[r2SCAN-L] SnSi3O8 in Cmmm: calculated bandgap = 3.8 eV
[rSCAN] tetracobalt nitride in Pm3̄m, No. 221: calculated bandgap = 0.0 eV
[HSEsol] Ba₂YPdO₆ in Fm3̄m, No. 225: calculated bandgap = 0.0 eV
[r2SCAN] WCo₃In₂ in P4/mmm, No. 123: calculated bandgap = 0.0 eV
[HSE06] Zr₃Ru₃Ir₃AlIn₂ in Imm2, No. 44 (remark: doubtful): calculated bandgap = 0.2 eV
[r2SCAN] Mg₂Cd₂Zn₂Te₅Se in Pm, No. 6: calculated bandgap = 1.6 eV
[rVV10] BiSbAlS4Br in Cm, -2.4% biaxial strain in the (001) plane, other dimensions held: calculated bandgap = 1.5 eV
[HSE06] Zr₂Cu₃Si in R3̄m, No. 166, cell parameters taken from Zr₂Rh₃Si: calculated bandgap = 0.0 eV